DFT results

| crystal | symmetry | system | method | remark | ionisation energy [eV] | lab value |
|---|---|---|---|---|---|---|
| zinc-blende SiSn(110) surface | - | H-passivated thin film, t = 10.7 Å | PBE | - | 4.56 | - |
| Al2PAs | P3m1 | (11-20) surface, 4.0 Å film | PBE | - | 5.81 | - |
| rubidium oxide (RbO) | No. 71 | (100)-oriented surface, slab thickness = 4.2 Å | PBE | - | 1.75 | - |
| gallium aluminum nitride (GaAlN2) | No. 123 | (110)-oriented surface, slab thickness = 10.4 Å | rSCAN | - | 4.52 | - |
| alpha-Sn | Fd-3m | (001) surface, 6.5 Å film, hydrogen-capped | PBE | - | 4.94 | - |
| Si3Ge2Sn(11-20) surface | No. 156 | H-passivated thin film, t = 4.0 Å | LDA | - | 5.07 | - |
| gallium antimonide (GaSb) | - | (11-20) film, slab thickness of about 8 Å | LDA | - | 4.97 | - |
| BaAgBi | P63/mmc | (11-20) surface, 9.8 Å film | r2SCAN | - | 3.62 | - |
| alumotantite (AlTaO4) | - | (010)-oriented surface, slab thickness = 16.9 Å | HSE06@PBE | - | 8.36 | - |
| In4Ga2TeSe5 | No. 8 | sheet, 2-layer | HSE06@PBE | - | 5.84 | - |
| indium gallium arsenide (InGa2As3) | No. 44 | (100)-oriented surface, slab thickness = 6.1 Å | HSE06@PBE | - | 5.29 | - |
| CaC2-I(110) surface | No. 139 | slab thickness = 8.1 Å | PBEsol+D3 | - | 4.93 | - |
| theta-Al2O3(100) surface | - | slab thickness = 11.6 Å | revPBE | - | 6.81 | - |
| Ga5PAs2Sb2(11-20) surface | No. 160 | slab thickness = 8.2 Å | PW91 | - | 4.83 | - |
| InGaNSb(11-20) surface | No. 156 | slab thickness = 7.7 Å | PBEsol | - | 4.55 | - |
| B2NP(11-20) surface | No. 160 | slab thickness = 5.8 Å | PBEsol | - | 5.37 | - |
| cubic BAs | F-43m | (110) surface, 10.2 Å film | PBE+D3(BJ) | - | 5.14 | - |
| Be3ZnO4 | Amm2 | (110) surface, 6.4 Å film | PBE | - | 6.07 | - |
| GaAlNP(11-20) surface | No. 160 | slab thickness = 6.9 Å | PBEsol | - | 4.83 | - |
| rhombohedral SbI3 | - | sheet, 1 layer thick | PBE+D3(BJ) | - | 6.07 | - |
| indium gallium nitride (InGaN2) | No. 156 | (11-20)-oriented surface, slab thickness = 5.0 Å | PBEsol | - | 5.34 | - |
| β-TaNO(010) surface | No. 14 | slab thickness = 10.1 Å | r2SCAN | - | 3.26 | - |
| SiO2(110) surface | No. 82 | slab thickness = 6.3 Å | AM05 | - | 8.16 | SiO2 (amorphous): ionisation energy 9.4 eV |
| TiSn3S7Se | No. 8 | sheet, 2-layer | PBEsol | doubtful | 6.51 | - |
| scandium copper telluride (ScCuTe2) | No. 156 | (11-20)-oriented surface, slab thickness = 8.5 Å | r2SCAN | - | 5.08 | - |
| indium arsenide (InAs) | - | (110) film, slab thickness of about 11 Å | SCAN | - | 5.03 | - |
| GeSiO4(100) surface | No. 65 | slab thickness = 12.3 Å | PBE | - | 8.01 | - |
| GaAl2P3 | Imm2 | (010) surface, 11.6 Å film | HSE06@PBE | - | 6.02 | - |
| orthorhombic ZnSiN2(100) surface | - | slab thickness = 13.1 Å | HSE06@PBE | - | 6.57 | - |
| tin zirconium sulfide (SnZrS4) | - | sheet | RPBE | - | 6.47 | - |
| SnSiGe2 | R3m | (11-20) surface, 4.1 Å film, hydrogen-capped | PBE | - | 4.93 | - |
| zinc bismuth selenide (ZnBi2Se4) | No. 166 | sheet, 2-layer | PBE+D3(BJ) | - | 5.28 | - |